Computed values

r2SCAN predicts that HoB₆ (holmium hexaboride) [Pm3̄m] has a DOS at E_F of 0.11 per eV per atom.
r2SCAN gives WMoBeB [Amm2] a DOS at E_F of 0.39 per eV per atom.
r2SCAN gives Au₃Zn₂ [Fdd2] a DOS at E_F of 0.22 per eV per atom.
r2SCAN predicts that BaMgAlGe₂ [I4̄m2] has a DOS at E_F of 0.38 per eV per atom.